Simulation summary

H3PO4-induced splitting of Hf(OH)2F-OHf(OH)3 (HfO2 model cluster) at its Hf–O bond under aqueous conditions, with 3 extra explicit water molecules and 1 M etchant, route where the new group first attaches to the metal / PBE0-D3(BJ)/SMD//B3LYP-D4 (remark: this method missed its lab check; includes the metal's uptake of water; the metal may hold too few waters; forms with a further bridge, which can be much lower, were left out) / Gibbs energy of the reactant complex relative to the separated reactants (25 °C) -92.0 kJ/mol / Gibbs energy of the first transition state relative to the separated reactants (Hf-O forms, 25 °C) -66.2 kJ/mol / Gibbs energy of the first intermediate relative to the separated reactants (with the bond whole and a new group other than water on the metal, 25 °C) -121.9 kJ/mol / Gibbs energy of the second intermediate relative to the separated reactants (with the bond whole and a new group other than water on the metal, 25 °C) -65.8 kJ/mol / Gibbs energy of the third transition state relative to the separated reactants (Hf-O breaks, 25 °C) -55.1 kJ/mol / Gibbs energy of the product complex relative to the separated reactants (25 °C) -80.5 kJ/mol
alpha-Al2O3, O_{i}–O_{i} center, charge 0, atom: O with 1 O at 1.38 Å and 2 Al at 1.75 to 1.80 Å, part of the defect / HSE06 ΔSCF on r²SCAN geometries (remark: such values missed their lab check) / core-level O 1s binding-energy shift (relative to the perfect crystal) 1.75 eV
the reaction TiI* + H* → Ti* + HI* on Al-terminated Al3Ti(110) / harmonic transition-state theory on optB88-vdW//rev-vdW-DF2 (remark: the same calculation in rev-vdW-DF2 missed its lab check on barriers) / log10 of the backward rate constant in s⁻¹ (300 °C, per site at unit coverages) 12.3
acid dissociation [Ir(OH)(H2O)5]²⁺ ⇌ [Ir(OH)2(H2O)4]⁺ + H⁺ in water / r²SCAN-D4/SMD//B3LYP-D4 with no outer waters and a literature proton hydration energy (remark: the same calculation in ωB97M-V/SMD missed its lab check; the method's mean absolute error on like measurements is 4.0 log units) / pKa at 25 °C 1.0
gas-phase InF(OH)2 fragmentation yielding InF(OH) and OH / B2GP-PLYP-D3(BJ)//ωB97X-D3(BJ) (remark: not checked against measurements) / bond dissociation energy at 0 K 3.45 eV
cubic Y2O3, Pt_{Y} center, Wyckoff 24d, CN = 6 (O), d_avg = 2.28 Å / G0W0 from r²SCAN + r²SCAN relaxation energies (remark: spin-orbit coupling matters here, and is left out; less sure for a partly filled d or f shell; a charge may not be stable; the host's gap may be too narrow; not converged with the cell's size; not checked against measurements) / transition level above valence band (+1/0) 2.75 eV / transition level above valence band (0/-1) 2.77 eV
a-HfO2 (6.7 OH/nm²), HfCl4 adsorbed on a full inhibitor layer of butylamine (bound by BuNH2 + OH* → C4H10N* + H2O; 4.2 per nm²), less one molecule per cell,, in-plane cell area 1.19 nm², pressure of the gas 10 Pa / transition-state theory on HSE06-D3(BJ)//r²SCAN+rVV10 (remark: not checked against measurements; one patch of a glass that a learned potential made; with estimated vibrations) / log10 of the equilibrium fractional coverage by the intact molecule, ignoring reactions (250 °C) 0.0
clean Mo(110), full inhibitor layer of acetone (bound by acetone → C3H5O* + ½ H2), 1.54 nm² periodic slab, molecular surface concentration 4.6 nm⁻² / rev-vdW-DF2//r²SCAN+rVV10 (remark: r2SCAN+rVV10 missed its lab check on layers' densities and losses) / mean reaction energy per molecule -1.59 eV / reaction energy of putting back the most weakly held molecule -1.14 eV
decomposition of surface-bound CH3CCHC to surface-bound CH2CCHC and hydrogen adatom on Rh(111) / rev-vdW-DF2 (remark: not checked against measurements) / reaction energy (each species adsorbed separately) -0.23 eV
a-InGaZnO4 (cooling rate 3 K/ps), O atom (bonded to 3 Ga and 1 Zn; 2.73 Å from the defect) at interstitial H (charge -1; as H on metal; nearest metals Zn at 1.6 Å, Zn at 1.9 Å, In at 2.5 Å, Zn at 2.7 Å and In at 2.8 Å) / r2SCAN (remark: not checked against measurements; a learned potential made the glass; usually not the lowest form at this charge; includes a lasting rearrangement of the glass; without the cell's charged background, about 0.2 eV higher per unit of positive charge; with the core hole its sign may differ) / initial-state O 1s binding-energy shift (relative to its element's mean in the defect-free film) 0.46 eV / initial-state O 1s binding-energy shift (relative to the same atom without the defect) -0.10 eV
CH3C(CH)CH3 adsorbed on Si-terminated hexagonal MoSi2(10-11) / rev-vdW-DF2 (remark: this method missed its lab check) / formation energy (against CH4(g) and H2(g)) 2.62 eV
the aqueous conversion of [Hf(H3SiO4)(OH)4(H2O)]⁻ (octahedral, singlet, ligand bound by 1 O, protonated at O ×3) to [Hf(H3SiO4)(OH)4]⁻ (trigonal bipyramidal, singlet, ligand bound by 1 O, protonated at O ×3), balanced by liquid water; ligand, in any protonation state: silicate / LC-ωPBE-D3(BJ)/SMD//B3LYP-D4 with no outer waters (remark: not checked against measurements) / standard Gibbs energy change at 25 °C 6.1 kJ/mol